DFT results

Compound; Space group; Theory; Elastic shear modulus [GPa]; Modulus of elasticity in tension [GPa]; Poisson ratio; Density ρ [g cm⁻³]; Bulk modulus under hydrostatic loading [GPa]; AU
orthorhombic Ti6O; Cmmm, no. 65; r2SCAN meta-GGA; 88.5; 218; 0.23; 4.81; 133; 0.14